Relaxed structures from a DFT study of the reaction Si(SiH3)4(g) → Si(SiH3)3* + SiH3* (dissociative adsorption; the two halves go to facing atoms of two dimer rows) at whichever two nearby dimer atoms give the lowest path (bare Si and bare Si) on clean Si(001)-2×1

They can include metastable forms and reference structures, such as a clean host or a free molecule. Learned potentials proposed many of the starting structures, and made any amorphous part.

A slab (H44Si117), relaxed in r2SCAN+rVV10 with the first 64 atoms held:
161
Lattice="15.3748 0 0 0 15.3748 0 0 0 27.5" pbc="T T F"
H 1.922 0.789 6
H 5.766 0.789 6
H 9.609 0.789 6
H 13.453 0.789 6
H 1.922 3.055 6
H 5.766 3.055 6
H 9.609 3.055 6
H 13.453 3.055 6
H 1.922 4.633 6
H 5.766 4.633 6
H 9.609 4.633 6
H 13.453 4.633 6
H 1.922 6.899 6
H 5.766 6.899 6
H 9.609 6.899 6
H 13.453 6.899 6
H 1.922 8.476 6
H 5.766 8.476 6
H 9.609 8.476 6
H 13.453 8.476 6
H 1.922 10.742 6
H 5.766 10.742 6
H 9.609 10.742 6
H 13.453 10.742 6
H 1.922 12.32 6
H 5.766 12.32 6
H 9.609 12.32 6
H 13.453 12.32 6
H 1.922 14.586 6
H 5.766 14.586 6
H 9.609 14.586 6
H 13.453 14.586 6
Si 1.922 1.922 6.968
Si 5.766 1.922 6.968
Si 9.609 1.922 6.968
Si 13.453 1.922 6.968
Si 1.922 5.766 6.968
Si 5.766 5.766 6.968
Si 9.609 5.766 6.968
Si 13.453 5.766 6.968
Si 1.922 9.609 6.968
Si 5.766 9.609 6.968
Si 9.609 9.609 6.968
Si 13.453 9.609 6.968
Si 1.922 13.453 6.968
Si 5.766 13.453 6.968
Si 9.609 13.453 6.968
Si 13.453 13.453 6.968
Si 0 1.922 8.327
Si 3.844 1.922 8.327
Si 7.687 1.922 8.327
Si 11.531 1.922 8.327
Si 0 5.766 8.327
Si 3.844 5.766 8.327
Si 7.687 5.766 8.327
Si 11.531 5.766 8.327
Si 0 9.609 8.327
Si 3.844 9.609 8.327
Si 7.687 9.609 8.327
Si 11.531 9.609 8.327
Si 0 13.453 8.327
Si 3.844 13.453 8.327
Si 7.687 13.453 8.327
Si 11.531 13.453 8.327
Si 3.861 0.001 9.688
Si 7.628 0.002 9.686
Si 11.543 0.002 9.694
Si 15.309 0.002 9.686
Si 3.895 3.841 9.675
Si 7.673 3.838 9.677
Si 11.599 3.841 9.683
Si 15.349 3.841 9.685
Si 3.856 7.689 9.68
Si 7.636 7.689 9.674
Si 11.568 7.692 9.676
Si 15.311 7.689 9.681
Si 3.899 11.531 9.682
Si 7.674 11.532 9.685
Si 11.588 11.528 9.695
Si 15.351 11.531 9.691
Si 1.891 0 10.945
Si 1.941 3.838 10.938
Si 9.64 3.83 10.932
Si 1.889 7.688 10.938
Si 9.6 7.695 10.917
Si 1.945 11.528 10.946
Si 9.575 0.008 10.961
Si 9.63 11.525 10.963
Si 5.742 0.002 11.144
Si 5.788 3.827 11.113
Si 5.744 7.693 11.116
Si 5.792 11.541 11.129
Si 13.423 0.007 11.153
Si 13.481 3.85 11.155
Si 13.435 7.688 11.151
Si 13.477 11.524 11.161
Si 9.673 5.768 12.202
Si 1.924 1.922 12.273
Si 9.608 1.932 12.297
Si 1.91 5.759 12.253
Si 1.921 9.606 12.271
Si 9.642 9.591 12.272
Si 1.924 13.452 12.27
Si 9.607 13.455 12.283
Si 5.75 5.756 12.488
Si 5.753 9.615 12.523
Si 5.769 1.927 12.552
Si 13.446 1.93 12.568
Si 13.456 5.772 12.568
Si 13.457 9.599 12.579
Si 5.769 13.454 12.551
Si 13.454 13.457 12.56
Si 7.82 5.782 13.635
Si 3.732 5.653 13.736
Si 0.111 1.825 13.813
Si 7.792 1.835 13.819
Si 3.746 2.036 13.805
Si 11.421 2.06 13.84
Si 11.398 5.696 13.778
Si 0.123 5.888 13.823
Si 0.126 9.477 13.829
Si 7.783 9.576 13.761
Si 3.735 9.713 13.776
Si 11.406 9.651 13.817
Si 3.743 13.348 13.802
Si 11.423 13.373 13.815
Si 0.112 13.555 13.809
Si 7.788 13.575 13.819
Si 2.868 0.005 14.54
Si 1.006 3.856 14.539
Si 0.997 11.519 14.531
Si 10.53 0.031 14.55
Si 2.969 7.674 14.64
Si 8.713 11.568 14.553
Si 8.648 3.853 14.671
Si 8.437 7.639 14.944
Si 10.856 7.66 14.985
Si 3.244 3.87 15.242
Si 3.222 11.524 15.242
Si 10.925 11.521 15.226
Si 0.647 0 15.255
Si 8.302 0.017 15.265
Si 10.945 3.898 15.294
Si 0.671 7.679 15.328
H 4.128 7.347 16.145
H 7.683 4.101 16.266
H 5.059 9.424 16.935
Si 7.352 7.238 16.99
H 12.986 6.725 17.123
Si 11.713 7.49 17.162
Si 5.123 7.958 17.157
Si 7.551 4.968 17.551
H 11.965 8.83 17.752
H 10.752 6.768 18.041
H 6.355 4.401 18.222
H 9.298 9.41 18.248
H 8.783 4.668 18.316
H 4.559 7.619 18.488
Si 8.229 8.521 18.768
H 7.138 9.362 19.328
H 8.763 7.655 19.847
